With HSE06 hybrid DFT, we obtain for Zn2La4O (I4/mmm) a B0 of 57 GPa.